Simulation summary

V3Cr3Ge2 in Pmm2, #25 by SG4 => density of states within about 0.2 eV of the Fermi energy 0.484 states/eV per atom
VBAsO in P4/nmm, #129 by r2SCAN => density of states within about 0.2 eV of the Fermi energy 0.320 states/eV per atom, spin polarization near E_F 82.80 %, largest local magnetic moment (spin contribution) 2.341 μB
tetragonal dimolybdenum nitride, under uniaxial strain of +2.4% in the [110] direction by MS1 => density of states within about 0.2 eV of the Fermi energy 0.658 states/eV per atom, strain energy 8.008 meV per atom, uniaxial stress (+ tensile, − compressive) 9.191 GPa
PdPtNiGa in P4/nmm, #129 by HISS => density of states within about 0.2 eV of the Fermi energy 0.355 states/eV per atom
Rb2KRuF6 in Fm-3m, #225 by MN15-L (remark: doubtful: the average over energy may be far from the value at the Fermi level itself, and can even change the other way) => density of states within about 0.2 eV of the Fermi energy 0.808 states/eV per atom
La3RuSn in Pm-3m, #221, under an applied pressure of 1 GPa by HSE12s => density of states within about 0.2 eV of the Fermi energy 0.407 states/eV per atom
CuTi2Te4 in C2/m by N12 => density of states within about 0.2 eV of the Fermi energy 0.762 states/eV per atom
WOs2Ni in P4/mmm, #123, cell parameters taken from WFe2Ni by PBEsol+SOC => density of states within about 0.2 eV of the Fermi energy 0.390 states/eV per atom, largest local magnetic moment (spin contribution) 0.000 μB
TiCo2P2 in I4/mmm, #139, cell parameters taken from ZrCo2P2 by PBEsol+SOC => density of states within about 0.2 eV of the Fermi energy 0.653 states/eV per atom, largest local magnetic moment (spin contribution) 0.463 μB, magnitude of the largest atomic orbital magnetic moment 0.016 μB
NbW2S3Te3 in Cm, #8, +2.4% biaxial strain in (100), no Poisson relaxation by HSE06+D3(BJ) => density of states within about 0.2 eV of the Fermi energy 0.245 states/eV per atom
YCuO3 in R-3c, #167 by LDA => density of states within about 0.2 eV of the Fermi energy 0.250 states/eV per atom
Nb5Te4 in I4/m, #87, +1% biaxial strain parallel to (001) by r²SCAN+rVV10 => density of states within about 0.2 eV of the Fermi energy 0.550 states/eV per atom
V5Cu in P4/mmm, #123, cell parameters taken from Nb5Cu by HSE06 => density of states within about 0.2 eV of the Fermi energy 1.005 states/eV per atom
MgPt2Al in P4/mmm by r2SCAN => density of states within about 0.2 eV of the Fermi energy 0.267 states/eV per atom, mean carrier speed at the Fermi energy 7.742 10⁵ m/s, G_VRH 70.00 GPa, Young's modulus E in the Hill approximation 183.5 GPa, elastic modulus C11 255.9 GPa, elastic modulus C12 101.5 GPa
TiCr5Ga2 in P-4m2, -1.5% uniaxial strain along [100] by HSE06 => density of states within about 0.2 eV of the Fermi energy 0.265 states/eV per atom
Cu4LiAl in C2/m, #12 by PBEsol => density of states within about 0.2 eV of the Fermi energy 0.298 states/eV per atom, G_VRH 45.64 GPa, Young's modulus E in the Hill approximation 121.2 GPa, Poisson's ratio (Voigt–Reuss–Hill average) 0.328, longitudinal wave speed c_L in a polycrystal 5.165 km/s, speed of sound (shear waves, polycrystal) 2.611 km/s
Nb2MoRu in P4/mmm, #123 by LAK => density of states within about 0.2 eV of the Fermi energy 0.377 states/eV per atom, mean carrier speed at the Fermi energy 4.617 10⁵ m/s
Ti2Te in Cmcm, #63 by HSE06 => density of states within about 0.2 eV of the Fermi energy 0.385 states/eV per atom
HfZr5GaSb2 in Amm2, -3% biaxial strain in the (001) plane by HSE06 => density of states within about 0.2 eV of the Fermi energy 0.259 states/eV per atom, strain energy 28.41 meV per atom, avg. in-plane stress (+ = tension) -7.147 GPa
Sb2Al2NAs3 in P-4m2, #115 by r2SCAN => density of states within about 0.2 eV of the Fermi energy 0.407 states/eV per atom
PdNb2Te6 in C2/m, #12 by MS-B86bl => density of states within about 0.2 eV of the Fermi energy 0.286 states/eV per atom
ScMnPt2 in P4/mmm, -2.4% biaxial strain in the (001) plane by WC => density of states within about 0.2 eV of the Fermi energy 0.460 states/eV per atom, mean carrier speed at the Fermi energy 4.216 10⁵ m/s, spin polarization near E_F -69.13 %, largest local magnetic moment (spin contribution) 3.391 μB, magnetocrystalline anisotropy energy (MAE, easy axis positive) 0.513 meV per atom, uniaxial magnetocrystalline anisotropy constant K_u (positive for easy axis) 5.446 MJ/m³
V4Re5 in I4/mmm, #139 by GAM => density of states within about 0.2 eV of the Fermi energy 0.609 states/eV per atom
CoNi3SiGe in P-6m2, #187 by vdW-DF-C09 => density of states within about 0.2 eV of the Fermi energy 0.647 states/eV per atom
Os5Ir in Amm2, #38 by TM => density of states within about 0.2 eV of the Fermi energy 0.577 states/eV per atom
WNbTe4 in Cmm2 by HSE06 => density of states within about 0.2 eV of the Fermi energy 0.324 states/eV per atom
Ca5PdAg4 in P4/mmm, #123, under uniaxial strain of +0.5% in the [100] direction by r²SCAN+SOC => density of states within about 0.2 eV of the Fermi energy 0.575 states/eV per atom, strain energy 0.124 meV per atom, uniaxial stress (+ tensile, − compressive) 0.201 GPa
ScCuGa2 in Cmcm, #63 by BEEF-vdW => density of states within about 0.2 eV of the Fermi energy 0.452 states/eV per atom
TiCr5Tl2 in P-4m2, #115 by OFR2 => density of states within about 0.2 eV of the Fermi energy 0.683 states/eV per atom
NbMo3 in Immm, #71 by HSE06 => density of states within about 0.2 eV of the Fermi energy 0.382 states/eV per atom
Fe2PtAl3 in P4/mmm, +2% uniaxial strain along [100], other dimensions held by SOGGA => density of states within about 0.2 eV of the Fermi energy 0.726 states/eV per atom, spin polarization near E_F -47.74 %, largest local magnetic moment (spin contribution) 0.321 μB, strain energy 3.619 meV per atom, uniaxial stress (+ tensile, − compressive) 4.757 GPa
AgInSe2 in R-3m, +2.4% shear strain between [0001] and [11-20] by PBEsol => density of states within about 0.2 eV of the Fermi energy 0.346 states/eV per atom, mean carrier speed at the Fermi energy 4.599 10⁵ m/s, strain energy 0.462 meV per atom, τ_shear 0.388 GPa